Calculated properties

r²SCAN gives TeOBr2I2 in C2/m (lattice parameters set to WOBr2I2 values) a DOS near EF (about ±0.2 eV) of 0.653 states/eV per atom.

r²SCAN predicts that D022 VPt3 in I4/mmm (+2% biaxial strain in the (100) plane) has a DOS near EF (about ±0.2 eV) of 0.760 states/eV per atom, a ⟨vF⟩ of 4.015 10⁵ m/s, a DOS spin polarization near EF of 42.28 %, a maximum local spin moment of 1.349 Bohr magnetons, an E_strained − E_unstrained of 11.80 meV atom⁻¹ and an average in-plane normal stress (+ tensile, − compressive) of 6.103 GPa. As measured, unstrained VPt3 (phase not stated) has an ordered moment of 1 μB (for V, 1.7 K, atomically ordered).

optB88-vdW predicts that MnFeInGa in Pmmm ((010) biaxial strain, ε = -3%) has a DOS near EF (about ±0.2 eV) of 0.667 states/eV per atom, a ⟨vF⟩ of 3.736 10⁵ m/s, a DOS spin polarization near EF of -45.05 %, a maximum local spin moment of 2.747 Bohr magnetons, an E_strained − E_unstrained of 20.99 meV atom⁻¹ and an average in-plane normal stress (+ tensile, − compressive) of -7.975 GPa.

r²SCAN gives HfNi5 in Cmmm a DOS near EF (about ±0.2 eV) of 1.002 states/eV per atom.

GGA-PBEsol gives TaVCSi in P-3m1 a DOS near EF (about ±0.2 eV) of 0.469 states/eV per atom, a GH of 112.0 GPa, an isotropic Young's modulus in the Voigt–Reuss–Hill (VRH) scheme of 288.1 GPa, an elastic modulus C11 of 319.2 GPa, an elastic modulus C12 of 150.7 GPa and an elastic modulus C13 of 189.0 GPa.

GGA-PBEsol gives CV2 in P-3m1 (uniaxially strained by -2.4% along [11-20]) a DOS near EF (about ±0.2 eV) of 0.514 states/eV per atom, an E_strained − E_unstrained of 7.267 meV atom⁻¹ and a uniaxial stress (+ tensile, − compressive) of -9.294 GPa.

HSE gives TaNbAu2 in P4/mmm (remark: doubtful) a DOS near EF (about ±0.2 eV) of 0.494 states/eV per atom and a ⟨vF⟩ of 5.774 10⁵ m/s.

mBEEF predicts that Mo3Cu in Pm-3n (on the lattice of Mo3Al) (remark: doubtful: the average over energy may be far from the value at the Fermi level itself, and can even change the other way) has a DOS near EF (about ±0.2 eV) of 0.736 states/eV per atom.

HSE gives LaWF6 in Fm-3m a DOS near EF (about ±0.2 eV) of 1.619 states/eV per atom.

GGA-PBEsol gives PtTe2 in P-3m1 (-1% uniaxial strain along [11-20]) (remark: doubtful: it relaxed to a cell whose proportions differ from the given one's by over 8%) a DOS near EF (about ±0.2 eV) of 0.421 states/eV per atom, a ⟨vF⟩ of 5.801 10⁵ m/s, an E_strained − E_unstrained of 0.973 meV atom⁻¹ and a uniaxial stress (+ tensile, − compressive) of -1.170 GPa.

r2SCAN+SOC gives BaZn2AgSi in I4mm (lattice parameters set to BaMg2AgSi values) a DOS near EF (about ±0.2 eV) of 0.411 states/eV per atom.

HSE gives Mg3La in Pm-3m a DOS near EF (about ±0.2 eV) of 0.970 states/eV per atom and a ⟨vF⟩ of 3.803 10⁵ m/s.